DFT results

- reaction Co(tmeda)Cl2* → Co(tmeda)Cl* + Cl* on Co/Si-terminated CoSi(100) precovered with 10.2 H per nm², 1.56 nm² cell, tmeda: tetramethylethylenediamine: optB88-vdW//rev-vdW-DF2 (remark: the same calculation in rev-vdW-DF2 missed its lab check on clean surfaces' barriers; the clean surface was searched harder than the layer; it binds differently on the clean surface) energy of the transition state less that on the clean surface, both relative to the gas 2.19 eV
- the reaction HCHO* → HCO* + H* on Ru(0001) precovered with 2.5 acac per nm², 1.59 nm² cell, acac: acetylacetonate: r2SCAN+rVV10//rev-vdW-DF2 (remark: the same calculation in rev-vdW-DF2 missed its lab check on clean surfaces' barriers; the clean surface's cell may differ in width) energy of the transition state less that on the clean surface, both relative to the gas 0.47 eV
- cleavage of adsorbed OH into coadsorbed H and O on an Ir(211) surface with a preexisting O coverage of 9.1 nm⁻², slab area 1.09 × 10⁻¹⁴ cm² per cell: rev-vdW-DF2 (remark: this method missed its lab check on clean surfaces' barriers; the layer has a lower arrangement that the search missed; the layer rearranges into a higher form than its reference, and a lower one may exist; the search may have missed a lower arrangement of the layer) energy of the transition state less that on the clean surface, both relative to the gas 1.18 eV
- the reaction N2O* → NO* + N* on Mo(110) precovered with 2.3 (Cp) per nm², 1.75 nm² cell: rev-vdW-DF2 (remark: this method missed its lab check on clean surfaces' barriers; the clean surface's cell may differ in width; the clean surface's value is doubtful) energy of the transition state less that on the clean surface, both relative to the gas -0.40 eV
- reaction Ru(EtCp)2* → Ru(cyclo[C(CHCH3)CHCHCHCH])(EtCp)* + H* on Al-terminated RuAl(100) precovered with 13.6 H per nm², slab area 1.61 × 10⁻¹⁴ cm² per cell: rev-vdW-DF2 (remark: this method missed its lab check on clean surfaces' barriers; it binds differently on the clean surface) energy of the transition state less that on the clean surface, both relative to the gas -0.91 eV
- SiH3CH3* → CH3* + SiH3* on silicon-terminated C54-TiSi2(111) with 10.3 preadsorbed Cl/nm², slab area 1.36 × 10⁻¹⁴ cm² per cell: rev-vdW-DF2 (remark: this method missed its lab check on clean surfaces' barriers; the layer has a lower arrangement that the search missed; the barrier may be too high, as the path starts above the reactants' lowest state; the surface itself rearranges; counts from the reactant's rearranged layer; the top may be too high, as its layer is in a higher form than the reactant's; may include a further rebuilding of the surface; it binds differently on the clean surface) energy of the transition state less that on the clean surface, both relative to the gas 2.10 eV
- reaction Ni(tmeda)Cl2* → Ni(tmeda)Cl* + Cl* on Ni/Si-terminated NiSi(111) precovered with 2.6 N(CH3)2 per nm², 1.54 nm² cell, tmeda: tetramethylethylenediamine: rev-vdW-DF2 (remark: this method missed its lab check on clean surfaces' barriers; the barrier may be too high, as the path starts above the reactants' lowest state; it binds differently on the clean surface) energy of the transition state less that on the clean surface, both relative to the gas 1.82 eV
- reaction SiH4* + Cl* → SiH3* + HCl* on Si-terminated TaSi2(10-12) precovered with 9.2 Cl per nm², slab area 1.53 × 10⁻¹⁴ cm² per cell: rev-vdW-DF2 (remark: this method missed its lab check on clean surfaces' barriers; the layer has a lower arrangement that the search missed; the barrier may be too high, as the path starts above the reactants' lowest state; the surface itself rearranges; the layer rearranges into a higher form than its reference, and a lower one may exist; may include a further rebuilding of the surface; the layer is metastable; only an estimate, as no saddle converged; it binds differently on the clean surface; the clean surface's value is doubtful) energy of the transition state less that on the clean surface, both relative to the gas 3.68 eV